* one NH3 molecule on a suspended h-BN monolayer with an H-passivated 13-atom hole (three rings sharing one B), one H on each of its 9 rim atoms: r2SCAN+rVV10 change in zero-point energy on going from the free gas to the transition state for passing through 0.035 eV
* atomic neon (one atom) on freestanding 1L 1H-MoSe2 with one vacancy in the top Se sublayer: r2SCAN+rVV10 (remark: bonds of the sheet break open; new bonds form within the sheet) change in zero-point energy on going from the free gas to the transition state for passing through 0.036 eV